DFT results

Crystal & Theory & Remark & Result \\
\hline
chalcopyrite CuInTe$_2$ (103)/cubic CrN (100) interface & r2SCAN+rVV10 & - & work of separation 0.775 J/m²; shortest distance across 1.91 Å; interface dipole 0.922 eV \\
PbFCl-type BaHCl (101)/tetragonal BaCu$_2$O$_2$ (112) interface & r2SCAN+rVV10 & - & work of separation 0.896 J/m²; shortest distance across 1.77 Å; interface dipole -0.226 eV \\
fcc Pd (111)/TiSi$_2$ (001) [Fddd] interface & r2SCAN+rVV10 & - & work of separation 4.99 J/m²; shortest distance across 2.44 Å; contact potential 1.71 eV \\
Im-3m Na(110) on Pnma SrCaSi(100) & r2SCAN+rVV10 with HSE06 band edges & this method failed a lab check: a barrier's change between two metals on one substrate & electron barrier 0.0573 eV; hole barrier 0.784 eV \\
cubic SiGe (110)/cubic ScPtSb (110) interface & r2SCAN+rVV10 & - & work of separation 1.89 J/m²; shortest distance across 2.36 Å; interface dipole 0.821 eV \\
cubic GeTe (111) deposited on orthorhombic SrV$_2$O$_6$ (100) & r2SCAN+rVV10 with HSE06 band edges & - & valence offset (film less substrate) 4.02 eV; conduction offset (film less substrate) 0.0923 eV \\
tetragonal CrO$_2$ (100)/fcc Al (100) interface & r2SCAN+rVV10 & - & work of separation 3.94 J/m²; shortest distance across 1.72 Å; contact potential 2.07 eV \\
tetragonal AgAlS$_2$ (101) deposited on cubic CdSe (110) & r2SCAN+rVV10 with HSE06 band edges & - & valence offset (film less substrate) -0.511 eV; conduction offset (film less substrate) 1.29 eV \\